HfNi4Al3 [#123], Pb_{Al} (site 3 of 3), site fraction 1/12 by PET-OMat-S (machine-learned potential) → substitution energy E_sub 2.43 eV